When the Zn2Sn2SbP3 (001) surface (space group C2, #5) (outermost layer a half layer of Sb, subsurface Zn) is calculated with r2SCAN+rVV10, the mean surface energy is 0.82 J/m², the empty surface states below conduction bottom is 0.46 eV and the mean tensile surface stress averaged over directions is 2.1 N/m.